Simulation summary

HSE06 run on monoclinic La2NiAgZn [P21/m], (010)-oriented surface, 4.5 Å thin film finished: average DOS within approximately ±0.2 eV of the Fermi level = 0.602 states/eV per atom